| Compound | Symmetry | System | Functional | Remark | E_f [eV atom⁻¹] |
|---|---|---|---|---|---|
| RuSrBa₂Sb₂O₆ | P3̄m1 | - | MACE-MPA-0 (machine-learned potential) | - | -1.74 |
| Ag₃Au₂Pd₂ | C2/m | - | PET-MAD-S 1.6 (machine-learned potential) | - | -0.08 |
| NiCoMo | P3m1 | - | DFT (PBEsol) | - | 0.19 |
| NbTi | P4/mmm | - | HSE06 hybrid DFT | doubtful: it includes the strain energy of another functional's geometry | 0.13 |
| IrZrScMg | F4̄3m | - | vdW-DF2 | doubtful: it includes the strain energy of another functional's geometry | -0.53 |
| CuIr₂Sc₃ | Cmmm | - | DFT (PBEsol) | - | -0.78 |
| Pd₈Mo | I4/mmm | - | HSE06 hybrid DFT | doubtful: it includes the strain energy of another functional's geometry | -0.14 |
| orthorhombic YLaO₃ | - | - | MACE-MPA-0 (machine-learned potential) | - | -3.63 |
| WMoTl₂BaO₈ | R3m | - | DFT-LDA | doubtful: it includes the strain energy of another functional's geometry | -2.31 |
| Al₂NbTa₂ | P4/mbm | - | DFT (PBEsol) | - | -0.19 |
| TaLaN₂O | P2₁/m | - | DFT (PBEsol) | - | -1.98 |
| Al₄PN₃ | Pm3̄m | - | DFT (PBEsol) | - | -0.60 |
| Zr6FeGa2 | P-62m | - | GAM | - | -0.32 |
| ordered In₀.₇₅Ga₀.₂₅As | Amm2 | - | DFT-LDA | doubtful: it includes the strain energy of another functional's geometry | -0.16 |
| In₃Se | R3̄m | - | DFT-LDA | doubtful: it includes the strain energy of another functional's geometry | -0.20 |
| Cd₂Th | P6/mmm | - | r²SCAN+SOC | - | -0.21 |
| Ge₂Bi₂Se₅ | Cm | - | DFT-LDA | - | -0.26 |
| TlRuOCl₄ | C2/m | two-dimensional crystal, 1 layer | rVV10 | - | -0.87 |
| GaAlSeSTe | Cc | - | MS-PBEl | doubtful: it includes the strain energy of another functional's geometry | -0.67 |
| Nb2TaMo5W | Cm | - | r²SCAN+D3(BJ) | doubtful: it includes the strain energy of another functional's geometry | -0.10 |
| SrRb₂Se₂O₈ | R3̄m | - | DFT (PBEsol) | - | -1.62 |
| HgZn₂CdSe₃Te | Cm | - | DFT (PBEsol) | - | -0.45 |
| AlAu₂Hf₃ | Fd3̄m | - | mBEEF | doubtful: it includes the strain energy of another functional's geometry | -0.55 |
| BiMoTi₄ | C2/m | - | r2SCAN meta-GGA | - | -0.14 |